Calculations on MnZr23N12 [Pmm2] with r2SCAN meta-GGA yield a density of 6.70 g/cm³, an energy above competing phases of 53 meV/atom, a cohesive energy of 6.65 eV/atom and a states at Fermi level of 0.42 per eV per atom.
With r2SCAN meta-GGA, we obtain for CoSn3Ge8Te12 [P1, triclinic] a density of 6.01 g/cm³, an energy above competing phases of 91 meV/atom, a cohesive energy of 3.07 eV/atom and a states at Fermi level of 0.19 per eV per atom.